First-principles data

InGaZnO₄ in the amorphous state, O atom (bonded to 1 In, 1 Ga and 1 Zn; 2.18 Å from the defect) at an O vacancy holding two H (charge +2; as one H on metal and a hydroxyl; the missing O was bonded to 1 In and 2 Ga; nearest metals Ga at 1.9 Å, Ga at 2.1 Å, In at 2.3 Å, Zn at 2.9 Å and Zn at 3.1 Å)
functional: r2SCAN
remark: not checked against measurements; a learned potential made the glass; includes a lasting rearrangement of the glass; without the cell's charged background, about 0.2 eV higher per unit of positive charge; with the core hole its sign may differ
O 1s binding energy shift in the initial-state approximation, relative to the O mean in the pristine film: 0.07 eV
ΔE_B(O 1s, initial state) with respect to the same site in the defect-free cell: 0.80 eV